DFT results

Ba₂SrIn₂AsP₃ [Cm] was studied in HSE06, where its mean distance from As to its nearest neighbour equals 2.587 Å and its mean distance from P to its nearest neighbour equals 2.593 Å.